Calculated properties

B2 TiZn (space group Pm-3m) | GGA-PBEsol | formation energy -0.21 eV/atom
tetragonal MnO5ScTh (space group I4mm, #107) | r²SCAN+U (remark: the magnetic order is undecided) | max. atomic moment 3.25 μ_B | saturation magnetisation μ_0M_s 0.48 T | min(E_non-FM) − EFM 0.0 meV per magnetic atom
Ti2NiGe2 (space group Pmc21) | r²SCAN | magnetization M 0.00 Bohr magnetons per atom
triclinic BiHfInSe (space group P1, #1) | r²SCAN+rVV10 | magnetization M 0.00 Bohr magnetons per atom
Li3MnAl3O7 (space group Cm) | r²SCAN+U | magnetization M 0.00 Bohr magnetons per atom
2H-MoS2 | r²SCAN+rVV10 | energy release (−ΔE) on reactive uptake of O2 3.67 eV per molecule | first-step gravimetric O2 capacity 40.0 %
(110) orthorhombic BiF7Ga2O surface (space group Imm2, #44) | r²SCAN | E_surf 0.38 J/m^2
orthorhombic FeP3Si2 (space group Imm2, #44) | GGA-PBEsol | modulus of elasticity in shear 49 GPa | Young's modulus E 128 GPa
rhombohedral As2Sb4Te3 (space group R-3m, #166) | r²SCAN+D4 | formation energy -0.04 eV/atom
orthorhombic CuGaO5V (space group Pnma, #62) | r²SCAN+U | bulk modulus K 123 GPa
orthorhombic Ga2MnSi3 (space group Cmcm, #63) | r²SCAN | ρ_calc 5.36 g cm⁻³ | formation energy with respect to competing phases 353 meV atom⁻¹ | cohesive energy per atom 3.58 eV/atom | density of states at the Fermi level 0.25 per eV per atom
hexagonal PdSb3V5 (space group P63/mcm, #193) | r²SCAN | bulk modulus K 88 GPa